{"compound": "bare Cu(111)", "system": "ordered monolayer of the thiol C4H10S (R-SH → RS* + ½ H2, R = butyl)", "method": "optB88-vdW on rev-vdW-DF2 geometries", "remark": "this kind of calculation missed its lab check; without the metal adatoms that real thiolates bind", "most stable coverage by energy per molecule (among 3.64, 4.55 and 5.21) [molecules/nm²]": 4.55}
{"compound": "β-Si3N4(0001) with surface densities of 6.0 nm⁻² for OH and 6.0 nm⁻² for NH", "system": "ordered monolayer of the silanetriol C2H8O3Si (O-H* + R-Si(OH)3 → O-Si(OH)2R* + H2O, R = ethyl)", "method": "rev-vdW-DF2", "remark": "this kind of calculation missed its lab check; the silanes aren't cross-linked", "most favorable packing density by energy per molecule (2 or 4) [molecules/nm²]": 2.00}
{"compound": "bare Ru(0001)", "system": "ordered monolayer of the sulfonic acid C4H10O3S (R-SO3H → RSO3* + ½ H2, R = butyl)", "method": "BEEF-vdW on rev-vdW-DF2 geometries", "remark": "this kind of calculation missed its lab check", "most stable coverage by energy per molecule (among 3.17, 3.97 and 4.54) [molecules/nm²]": 3.97}
{"compound": "bare (101) surface of anatase TiO2", "system": "ordered monolayer of the sulfonic acid C6H6O3S (R-SO3H → RSO3* + H*, R = phenyl, H* on a surface anion)", "method": "BEEF-vdW on rev-vdW-DF2 geometries", "remark": "this kind of calculation missed its lab check", "most stable coverage by energy per molecule (among 2.58, 3.45 and 5.17) [molecules/nm²]": 2.58}
{"compound": "clean tungsten (110) surface", "system": "ordered monolayer of the phosphonic acid C2H7O3P (R-PO(OH)2 → RPO3H* + ½ H2, R = ethyl)", "method": "rev-vdW-DF2", "remark": "this kind of calculation missed its lab check", "most stable coverage by energy per molecule (among 3.54, 4.04 and 4.72) [molecules/nm²]": 4.72}
{"compound": "bare m-HfO2(-111) surface", "system": "ordered monolayer of the carboxylic acid C3H6O2 (R-COOH → RCOO* + H*, R = ethyl, H* on a surface anion)", "method": "r²SCAN+rVV10 on rev-vdW-DF2 geometries", "remark": "this kind of calculation missed its lab check", "most favorable packing density by energy per molecule (2.29 or 4.58) [molecules/nm²]": 2.29}
{"compound": "α-quartz SiO2(0001) surface with a geminal silanol density of 9.7 nm⁻²", "system": "ordered monolayer of the aminosilane C8H21NSi (O-H* + R-SiMe2(NMe2) → O-SiMe2R* + HNMe2, R = butyl)", "method": "optB88-vdW on rev-vdW-DF2 geometries", "remark": "this kind of calculation missed its lab check", "most stable coverage by energy per molecule (among 1.95, 2.44 and 3.25) [molecules/nm²]": 1.95}
{"compound": "clean molybdenum (110) surface", "system": "ordered monolayer of the sulfonic acid C4H10O3S (R-SO3H → RSO3* + ½ H2, R = butyl)", "method": "r²SCAN+rVV10 on rev-vdW-DF2 geometries", "remark": "this kind of calculation missed its lab check", "most stable coverage by energy per molecule (among 3.58, 4.09 and 4.77) [molecules/nm²]": 4.77}
{"compound": "clean TiN(100) surface", "system": "ordered monolayer of the phosphonic acid C12H27O3P (R-PO(OH)2 → RPO3H* + ½ H2, R = dodecyl)", "method": "rev-vdW-DF2", "remark": "this kind of calculation missed its lab check", "most stable coverage by energy per molecule (among 3.2, 3.74 and 4.48) [molecules/nm²]": 4.48}
{"compound": "bare Co(0001)", "system": "ordered monolayer of the phosphonic acid C11H25O3P (R-PO(OH)2 → RPO3H* + ½ H2, R = undecyl)", "method": "r²SCAN+rVV10 on rev-vdW-DF2 geometries", "remark": "this kind of calculation missed its lab check", "most stable coverage by energy per molecule (among 3.17, 3.81 and 4.76) [molecules/nm²]": 3.81}
{"compound": "bare m-ZrO2(-111) surface", "system": "ordered monolayer of the thiol C18H38S (R-SH → RS* + H*, R = octadecyl, H* on a surface anion)", "method": "rev-vdW-DF2", "remark": "this kind of calculation missed its lab check; at one density or more, protons moved, so the layer isn't quite the equation's product", "most favorable packing density by energy per molecule (2.25 or 4.51) [molecules/nm²]": 2.25}
{"compound": "clean gold (111) surface", "system": "ordered monolayer of the thiol C12H26S (R-SH → RS* + ½ H2, R = dodecyl)", "method": "r²SCAN+rVV10 on rev-vdW-DF2 geometries", "remark": "this kind of calculation missed its lab check; without the metal adatoms that real thiolates bind; without the herringbone reconstruction", "most stable coverage by energy per molecule (among 3.92, 4.58 and 5.49) [molecules/nm²]": 4.58}
{"compound": "bare Ta(110)", "system": "ordered monolayer of the carboxylic acid C19H38O2 (R-COOH → RCOO* + ½ H2, R = octadecyl)", "method": "optB88-vdW on rev-vdW-DF2 geometries", "remark": "this kind of calculation missed its lab check; at one density or more, a carboxylate has bent over, and binds through its carbon too", "most stable coverage by energy per molecule (among 3.72, 4.35 and 5.21) [molecules/nm²]": 4.35}
{"compound": "clean Cu2O(111) surface", "system": "ordered monolayer of the amine C8H19N (R-NH2 → RNH2*, R = octyl)", "method": "r²SCAN+rVV10 on rev-vdW-DF2 geometries", "remark": "this kind of calculation missed its lab check; a non-stoichiometric surface may be more stable; at one density or more, not every molecule is bonded to the surface; at one density or more, includes a rearrangement of the surface", "most favorable packing density by energy per molecule (3.23 or 4.84) [molecules/nm²]": 3.23}
{"compound": "bare m-WO3(001) surface", "system": "ordered monolayer of the carboxylic acid C12H24O2 (R-COOH → RCOO* + H*, R = undecyl, H* on a surface anion)", "method": "r²SCAN+rVV10 on rev-vdW-DF2 geometries", "remark": "this kind of calculation missed its lab check; at one density or more, protons moved, so the layer isn't quite the equation's product", "most favorable packing density by energy per molecule (1.84 or 3.69) [molecules/nm²]": 3.69}
{"compound": "hydroxylated α-Al2O3(0001), with 15.3 bridging OH per nm²", "system": "ordered monolayer of the aminosilane C8H21NSi (O-H* + R-SiMe2(NMe2) → O-SiMe2R* + HNMe2, R = butyl)", "method": "BEEF-vdW on rev-vdW-DF2 geometries", "remark": "this kind of calculation missed its lab check", "most stable coverage by energy per molecule (among 2.04, 2.56 and 3.41) [molecules/nm²]": 2.04}